Computed values

At the ωB97X-D3(BJ) level, gaseous Mg(SiMe3)Cl⁺ (doublet, cation of: chloro(trimethylsilyl)magnesium) shows a Mg-Si distance of 2.823 Å, a Mg-Cl distance of 2.134 Å and a Cl-Mg-Si angle of 175 degrees.